First-principles data

gas-phase reaction SbH2(NiPr2) → SbH2(NHiPr) + propene | CCSD(T)//PBE0-D3(BJ) (remark: not checked against measurements) | enthalpy change of the reaction at 298 K: 61.2 kJ/mol
vapor-phase oxidative addition (OA) step Rh(CH₂CHCH₂)(CO)₂ + NH₃ → RhH(CH₂CHCH₂)(NH₂)(CO)₂ | CCSD(T)//ωB97X-D3(BJ) (remark: the same calculation in ωB97M-V missed its lab check on transition metals' reaction enthalpies; a species has a lower, rearranged form) | ΔH of reaction at 298 K: 114.6 kJ/mol
gas-phase reaction Sn(tBu)(NMe2)3 + H2O → Sn(tBu)(NMe2)2(OH) + HNMe2 | PBE0-D3(BJ) (remark: not checked against measurements) | enthalpy change of the reaction at 298 K: -29.4 kJ/mol | reaction entropy at 298 K and 1 bar: 35 J/(mol K)
protolysis reaction NbF₅(g) + CH₃CH(CH₃)OH(g) → Nb(CH₃CH(CH₃)O)F₄(g) + HF(g) | ωB97M-V//ωB97X-D3(BJ) (remark: this method missed its lab check on transition metals' reaction enthalpies) | ΔH of reaction at 298 K: -3.0 kJ/mol | Gibbs free energy change for the reaction at 100 °C and 1 bar: 6.6 kJ/mol | Gibbs free energy change for the reaction at 200 °C and 1 bar: 10.1 kJ/mol | Gibbs free energy change for the reaction at 300 °C and 1 bar: 13.5 kJ/mol | Gibbs free energy change for the reaction at 400 °C and 1 bar: 17.0 kJ/mol